Within GGA-PBE, Mg2NiSn in F-43m, #216 is found to have a net magnetic moment of 0.00 μB per atom.